[r2SCAN on r2SCAN+rVV10 geometries] hydroxylated m-HfO2(-111) with 2.3 terminal OH, 2.3 bridging OH and 2.3 H2O per nm², Hf atom (bonded to 4 N, and to O of the surface) of intact adsorbed Hf(NMe2)4, surface concentration Γ = 0.76 nm⁻² (remark: at best metastable, as a reacted form is lower; a bond of the surface opens): Bader charge of Hf (ground state) = 2.39 e, Bader charge of Hf (with the core hole, counting its charge) = 2.38 e, adsorbate's gain of Bader electrons with the core hole (which overstates the charge transfer) = 0.16